Simulation summary

At the r2SCAN level, MoMnCo21B6 (F-43m) shows a highest magnetic moment on any atom of 3.51 μB, a saturation magnetic polarisation J_s of 1.25 T, a Fermi-level spin polarization magnitude of 56 % and a ferromagnetic stabilization energy relative to the lowest competing magnetic order of 23 meV per magnetic atom.
According to r2SCAN+U+rVV10, NaMn2O3(OH) (P21/m) has a highest magnetic moment on any atom of 3.31 μB, a saturation magnetic polarisation J_s of 0.00 T and a ferromagnetic stabilization energy relative to the lowest competing magnetic order of -41 meV per magnetic atom.
According to r2SCANh, Cu2AlTe2I (I-4m2) has a net magnetic moment μ of 0.00 μB per atom.
According to r2SCAN+rVV10, NaFeSb (P4/nmm) has a ρ of 4.99 g/cm3, an energy above the convex hull of competing phases of 90 meV atom⁻¹ and a cohesive energy E_c of 3.15 eV/atom.